Simulation summary

compound  symmetry  method  remark  relative energy vs. Fmmm ordering [meV atom⁻¹]
K2TeI2Br2  No. 59  WC  doubtful: it includes the strain energy of another functional's geometry  3.871
W2Ru2Cu3Ni  Cm  HSE06  doubtful: it includes the strain energy of another functional's geometry  -1.131